{"formula": "K2NaLaF6", "sg": "P4/mbm", "xc": "vdW-DF-cx", "remark": "doubtful: it includes the strain energy of another functional's geometry", "total-energy difference E − E(ordered I4/m) [meV per atom]": 40.40}